Calculated properties

Task: estimate the DD-PBE0 on HSE06 geometries result for vanadium (V, which isn't a vacancy) on Hf's site in monoclinic HfO2 [P21/c] (charge 0, spin 1/2, about C1 symmetry, nucleus: Hf with 7 O at 2.03 to 2.26 Å, 3.19 Å from the atom with the most spin) (remark: hardly checked against measurements for such a metal; the isotropic part lacks core polarization).
Answer: isotropic hyperfine coupling constant of ¹⁷⁷Hf 8.99 MHz and dipolar ¹⁷⁷Hf hyperfine coupling constant T (A∥ = a_iso + 2T) 0.41 MHz